DFT results

At the DFT (r2SCAN) level, Mg3IrPt2In3 (P-62m) shows a 5d orbital population per Ir atom (occupied states) of 8.3, an E_F-referenced center of mass of the occupied Ir 5d partial DOS of -2.57 eV, a 5d orbital population per Pt atom (occupied states) of 9.3, an E_F-referenced center of mass of the occupied Pt 5d partial DOS of -3.11 eV, a 5s orbital population per In atom (occupied states) of 1.3 and an E_F-referenced center of mass of the occupied In 5s partial DOS of -6.11 eV. According to DFT (r2SCAN), AlB12C2 (Cm) has a 3p orbital population per Al atom (occupied states) of 1.2, a 2p orbital population per B atom (occupied states) of 2.4, a 2p orbital population per C atom (occupied states) of 3.4 and a mean energy of the filled carbon 2p states measured from the valence band edge of -4.30 eV. According to r²SCAN+rVV10, TlBeBr3 (C2/m) has a 6s orbital population per Tl atom (occupied states) of 2.0, a mean energy of the filled thallium 6s states measured from the valence band edge of -3.14 eV, a 6p orbital population per Tl atom (occupied states) of 0.7, a 4p orbital population per Br atom (occupied states) of 5.3 and a mean energy of the filled bromine 4p states measured from the valence band edge of -1.60 eV. According to DFT (r2SCAN), La2IrZn (Amm2) has a 5d orbital population per La atom (occupied states) of 2.3, an E_F-referenced center of mass of the occupied La 5d partial DOS of -1.96 eV, a 4f orbital population per La atom (occupied states) of 0.2, an E_F-referenced center of mass of the occupied La 4f partial DOS of -1.66 eV, a 5d orbital population per Ir atom (occupied states) of 8.1 and an E_F-referenced center of mass of the occupied Ir 5d partial DOS of -2.32 eV. According to DFT (r2SCAN), AgIn5S8 (F-43m) has a 4d orbital population per Ag atom (occupied states) of 9.8, a mean energy of the filled silver 4d states measured from the valence band edge of -2.68 eV, a 5s orbital population per In atom (occupied states) of 0.9, a mean energy of the filled indium 5s states measured from the valence band edge of -6.13 eV, a 5p orbital population per In atom (occupied states) of 1.5 and a 3p orbital population per S atom (occupied states) of 4.7. At the r²SCAN+rVV10 level, TlAg2ICl2 (P2_1/m) shows a 6s orbital population per Tl atom (occupied states) of 2.0, a mean energy of the filled thallium 6s states measured from the valence band edge of -3.45 eV, a 6p orbital population per Tl atom (occupied states) of 0.8, a 4d orbital population per Ag atom (occupied states) of 9.9, a mean energy of the filled silver 4d states measured from the valence band edge of -2.75 eV and a 5p orbital population per I atom (occupied states) of 5.3. According to DFT (r2SCAN), Li2MgHgF8 (Cmmm) has a 5d orbital population per Hg atom (occupied states) of 9.3, a mean energy of the filled mercury 5d states measured from the valence band edge of -5.70 eV, a 2p orbital population per F atom (occupied states) of 5.7 and a mean energy of the filled fluorine 2p states measured from the valence band edge of -1.91 eV. According to r²SCAN+U, NiGaTeO6 (P-31c) has a 5s orbital population per Te atom (occupied states) of 0.7, a mean energy of the filled tellurium 5s states measured from the valence band edge of -9.64 eV, a 5p orbital population per Te atom (occupied states) of 1.2, a mean energy of the filled tellurium 5p states measured from the valence band edge of -5.49 eV, a 2p orbital population per O atom (occupied states) of 4.9 and a mean energy of the filled oxygen 2p states measured from the valence band edge of -2.86 eV. At the r²SCAN+rVV10 level, AuF (P2_1/m) shows a 5d orbital population per Au atom (occupied states) of 9.4, an E_F-referenced center of mass of the occupied Au 5d partial DOS of -3.85 eV, a 2p orbital population per F atom (occupied states) of 5.6 and an E_F-referenced center of mass of the occupied F 2p partial DOS of -4.65 eV. At the r²SCAN+rVV10 level, Ba2Au5Bi3 (Ibam) shows a 6p orbital population per Bi atom (occupied states) of 3.8 and an E_F-referenced center of mass of the occupied Bi 6p partial DOS of -3.09 eV. At the DFT (r2SCAN) level, CaPd2Zn (R-3m) shows a 4d orbital population per Pd atom (occupied states) of 9.6, an E_F-referenced center of mass of the occupied Pd 4d partial DOS of -2.92 eV, a 3d orbital population per Zn atom (occupied states) of 10 and an E_F-referenced center of mass of the occupied Zn 3d partial DOS of -7.23 eV. At the r²SCAN+rVV10 level, C24H12I4N2 (P-1) shows a 2p orbital population per C atom (occupied states) of 2.8, a mean energy of the filled carbon 2p states measured from the valence band edge of -5.01 eV, a 1s orbital population per H atom (occupied states) of 0.7, a mean energy of the filled hydrogen 1s states measured from the valence band edge of -6.16 eV, a 2p orbital population per N atom (occupied states) of 3.5 and a mean energy of the filled nitrogen 2p states measured from the valence band edge of -4.26 eV. At the DFT (r2SCAN) level, Zr4PN3 (P6_3/mmc) shows a 4d orbital population per Zr atom (occupied states) of 2.6, an E_F-referenced center of mass of the occupied Zr 4d partial DOS of -3.77 eV, a 3p orbital population per P atom (occupied states) of 3.7, an E_F-referenced center of mass of the occupied P 3p partial DOS of -3.45 eV, a 2p orbital population per N atom (occupied states) of 4.1 and an E_F-referenced center of mass of the occupied N 2p partial DOS of -5.21 eV. According to r²SCAN+rVV10, Ba2Sr3Sb4 (P2_1/c) has a 5p orbital population per Ba atom (occupied states) of 6.0, a mean energy of the filled barium 5p states measured from the valence band edge of -13.53 eV, a 5s orbital population per Sb atom (occupied states) of 1.8, a mean energy of the filled antimony 5s states measured from the valence band edge of -8.29 eV, a 5p orbital population per Sb atom (occupied states) of 4.7 and a mean energy of the filled antimony 5p states measured from the valence band edge of -1.45 eV. At the DFT (r2SCAN) level, BaNiIr2 (R3m) shows a 5p orbital population per Ba atom (occupied states) of 6.0, an E_F-referenced center of mass of the occupied Ba 5p partial DOS of -13.36 eV, a 3d orbital population per Ni atom (occupied states) of 8.8, an E_F-referenced center of mass of the occupied Ni 3d partial DOS of -1.58 eV, a 5d orbital population per Ir atom (occupied states) of 8.0 and an E_F-referenced center of mass of the occupied Ir 5d partial DOS of -2.96 eV. At the DFT (r2SCAN) level, Zr3Ir2PdAl3 (P-62m) shows a 4d orbital population per Zr atom (occupied states) of 3.0, an E_F-referenced center of mass of the occupied Zr 4d partial DOS of -2.74 eV, a 5d orbital population per Ir atom (occupied states) of 8.0, an E_F-referenced center of mass of the occupied Ir 5d partial DOS of -3.25 eV, a 4d orbital population per Pd atom (occupied states) of 9.3 and an E_F-referenced center of mass of the occupied Pd 4d partial DOS of -4.27 eV.